Computed values

L12 HfPt3 (Pm-3m) by DFT-r2SCAN -> states at Fermi level with spin-orbit coupling 0.05 per eV per atom, cohesive energy with spin-orbit coupling 6.49 eV/atom